in-plane S diffusion along the coincidence interface between Cu(111) and Si-terminated 3C-SiC(111), matched at 13:9 surface cells, rotated by 13.9°, SiC strained by -1.4% and -1.4%; PBEsol (remark: the same calculation in r2SCAN missed its lab check; an idealized interface; may depend on the cell's width); Em^[-101] (S interstitial/interstitialcy): 1.07 eV; Em^[1-21] (S interstitial/interstitialcy): 1.07 eV